| formula | symmetry | functional | result |
|---|---|---|---|
| K5AuSb2 | R-3m | r2SCAN+rVV10 | theoretical density 3.69 g/cm3; energy above the convex hull of competing phases -18 meV per atom; E_coh 2.34 eV atom⁻¹ |
| Ca6Ag4Zn3 | Cmmm | r²SCAN | theoretical density 4.07 g/cm3; E_coh 2.42 eV atom⁻¹; N(EF) 0.634 per eV per atom |